TiMo in Cmmm, neutral Ti vacancy, 32-atom cell, Ti-rich by PET-OMat-S (machine-learned potential) → E_f 2.65 eV